hybrid DFT (HSE06) run on hexagonal lanthanum oxide [P-3m1, #164], interstitial H atom adjacent to an Y atom occupying a La lattice site, charge 0, spin 1/2, about Cs symmetry, nucleus: O with 4 La at 2.36 to 2.44 Å and 1 H at 2.45 Å, 2.45 Å from the atom with the most spin, mean of 2 alike (remark: this charge is never the stable one) finished: spin-up minus spin-down p occupation in the atom's PAW sphere = 0.053 electrons
detailed balance with unit sticking on rev-vdW-DF2 run on cyclo[C(CH₂CH₃)CH₂CH₂CH₂CH] surface species on iridium (100) (remark: this method missed its lab check on binding energies) finished: log10 k_des (s⁻¹) at 200 °C = -1.4, log10 k_des (s⁻¹) at 300 °C = 2.0, log10 k_des (s⁻¹) at 400 °C = 4.4
HSE06 on r2SCAN geometries run on Co_i in amorphous LaAlO₃, defect charge +3, EF at mid-gap, mean over cells (lowest-energy site in each) (remark: not checked against measurements; a learned potential made the glass) finished: E_sol vs. isolated Co atom = -2.32 eV
hybrid DFT (HSE06) run on diamond-cubic germanium, Sb–vacancy pair (E center), at the measured lattice, charge 0, spin 1/2, about Cs symmetry, nucleus: Ge with 3 Ge at 2.47 to 2.57 Å, 3.64 Å from the atom with the most spin, mean of 2 alike (remark: the isotropic part lacks core polarization) finished: ⁷³Ge hyperfine principal value A1 (ordered by increasing magnitude) = -12.3 MHz, germanium-73 hyperfine tensor eigenvalue with the middle absolute value = -13.1 MHz, ⁷³Ge principal hyperfine coupling constant (largest in magnitude) = -14.0 MHz